DFT results

GGA-PBE predicts that ordered LiTa0.5Nb0.5O3 (space group R3) has a volume per atom of 10.8 Å^3/atom.

r²SCAN+rVV10 predicts that SnGeSeTe (space group Pmc21) has a hole eff. mass (directional harmonic avg.) of 0.300 m₀.